compound  symmetry  case  method  remark  result
MnCoAs4  P2/m, #10  -  PBEsol+DMFT  -  calculated bandgap energy 0.00 eV
Zr2Pt2GaP  I-42d, #122  -  r²SCAN+rVV10  -  average volume per atom 19.0 Å^3/atom
La3AuS6  P-1, #2  -  PBE0  -  average volume per atom 25.9 Å^3/atom
V4CN3  P2/m, #10  -  MACE-MPA-0 (machine-learned potential)  -  Voigt–Reuss–Hill shear modulus 138.8 GPa; isotropic Young's modulus in the Voigt–Reuss–Hill (VRH) scheme 361.6 GPa; Hill-averaged Poisson ratio 0.303; longitudinal wave velocity of the polycrystalline aggregate 8.923 km s⁻¹; speed of sound (shear waves, polycrystal) 4.742 km s⁻¹; Debye temperature derived from elastic moduli 767.9 K
In2AlPSb2  Cm  -  DFT-LDA  -  min. optical phonon freq. at Γ (imag. as negative) 48.40 cm⁻¹
Cd4SSeTe2  R3m, #160  +1% (0001) biaxial strain, out-of-plane dimension fixed  Stillinger-Weber (force field)  -  min. optical phonon freq. at Γ (imag. as negative) 41.65 cm⁻¹
SnSe2  I-42d, #122  uniaxially strained by -1.5% along [110]  vdW-DF2  doubtful: it relaxed to a cell whose proportions differ from the given one's by over 8%  min. optical phonon freq. at Γ (imag. as negative) 20.93 cm⁻¹
L10 IrMn  P4/mmm, #123  shear strain of +5.4% between the [110] and [001] directions  r²SCAN+SOC  -  N(E) within ~0.4 eV of EF 1.069 states/eV per atom; largest single-site spin moment (m_max) 3.414 μ_B; maximum absolute site-resolved orbital moment m_orb 0.091 μ_B
Ga4AlBP6  P3m1  -  r²SCAN  -  min. optical phonon freq. at Γ (imag. as negative) 55.96 cm⁻¹; average κL at 300 K 16.55 W/m-K; lattice thermal conductivity perpendicular to the c axis at 300 K 17.89 W/m-K; directionally averaged lattice thermal conductivity at 300 K without isotope scattering 16.95 W/m-K
ordered W0.5Mo2.5Nb  I4/mmm, #139  -  r²SCAN  -  resistivity ρ at 300 K 4.8 uOhm cm
tetragonal PbTiO3  P4mm  +4.5% biaxial strain in the (110) plane  DFT-LDA  -  energy difference ΔE with respect to the unstrained lattice 30.72 meV/atom; mean in-plane stress (negative in compression) 8.415 GPa
SrPbV2O8  P-3  -  r²SCAN  without LO-TO splitting  ω_max(Γ) 977 cm⁻¹